monoclinic Mg<sub>4</sub>Te<sub>3</sub>S [Cm, No. 8] | AM05 | hole effective mass (harmonic mean over directions) 0.510 m0